Simulation summary

* SbVS₄ (P6₃/mmc), spins ferromagnetic: PBE+D3(BJ) net spin moment 0.15 μB per atom
* antiperovskite GaFe₃N (Pm3̄m): PET-OMat-S (machine-learned potential) (remark: without LO-TO splitting) highest optical phonon frequency at Γ 582 cm⁻¹
* Ga₆P₅As (P3m1): WC theoretical VBM–CBM gap 0.95 eV
* AgP₃ (Pm3̄m): PET-OMat-S (machine-learned potential) (remark: doubtful: the cell is unstable against strain in DFT) c11 57.85 GPa, c12 101.0 GPa, c44 -14.86 GPa